Simulation summary

| crystal | case | theory | remark | result |
|---|---|---|---|---|
| α-cristobalite SiO2(101) with 4.9 single silanols per nm² | band of the Si-O stretch of OH bonded to Si (mixed with the motion of the slab's own bonds; the higher in wavenumber of 2 such; one mode per cell) at the reacting site after the step O-H* + SiMe2(NMe2)2 → O-SiMe(NMe2)2* + CH4, 1.6 nm² cell | rev-vdW-DF2 | such values missed their lab check in r2SCAN+rVV10; the product may have lower forms | harmonic vibrational frequency 929 1/cm |
| amorphous phase of In-Ga-Zn-O with 3:1:1 cation stoichiometry | O atom (bonded to 4 In; 2.57 Å from the defect) at an O vacancy (charge 0; the missing O was bonded to 4 In; nearest metals In at 1.9 Å, In at 2.0 Å, In at 2.6 Å, In at 2.6 Å and In at 3.6 Å) | DFT-r2SCAN | not checked against measurements; a learned potential made the glass; with the core hole its sign may differ | initial-state ΔBE(O 1s) vs. the O mean in the defect-free film 0.08 eV; O 1s binding energy shift in the initial-state approximation, relative to the same atom without the defect 0.40 eV |